WC gives strontium nickelate (SrNiO$_3$) in P6$_3$mc, No. 186 (remark: doubtful: it includes the strain energy of another functional's geometry) a ΔE$_f$ of -1.7 eV per atom.
HSE06 gives Zn$_2$AgBa in R-3m, No. 166 a C$_{13}$ of 17.32 GPa, a C$_{33}$ of 51.19 GPa, a C$_{44}$ of 5.87 GPa, a Poisson's ratio (Hill) of 0.342, a polycrystalline longitudinal sound velocity of 3.042 km s⁻¹ and a v$_t$ (polycrystal) of 1.491 km s⁻¹.